Computed values

Crystal & Space group & Case & Functional & Remark & IP [eV] \\
\hline
Sn$_{3}$S$_{2}$Se$_{4}$ & R3, No. 146 & 2D slab, thickness of 2 layers & r²SCAN+rVV10 & doubtful & 6.6 \\
(11$\bar{2}$0)-oriented SnPbSe$_{2}$ surface & R$\bar{3}$m, No. 166 & 8.5 Å slab & PBEsol & - & 4.6 \\